Within r2SCAN+SOC, KTlHgF₆ (#149) is found to have an E_g (r2SCAN+SOC) of 2.71 eV.
K3TlF4 (Amm2) was studied in r2SCAN meta-GGA, where its electron effective mass for density of states calculations equals 2.0 mₑ, its N_C (300 K) equals 7e+19 per cm³, its spacing of the two lowest CBs equals 1.10 eV, its m_h equals 0.65 mₑ, its hole density-of-states effective mass equals 0.63 mₑ and its VB effective density of states at 300 K equals 1.2e+19 per cm³.
Rb₃Ta₂AsS₁₁ (#9) was studied in r2SCAN+rVV10, where its conduction-band effective mass equals 2.10 mₑ.
Within r2SCAN+U, BaCo2(PO4)2 (R-3) is found to have a hole effective mass in the ab plane of 5.0 mₑ.